formula; space group; system; method; result
InB₂N₃; -; two-dimensional (2D) nanosheet, +3% in-plane uniaxial strain perpendicular to the shortest lattice vector, other dimensions fixed; hybrid DFT (HSE06); E_vac − E_CBM 1.7 eV
orthorhombic CaZnO₂; #65; -; MACE-MPA-0 (machine-learned potential); bulk modulus B 83 GPa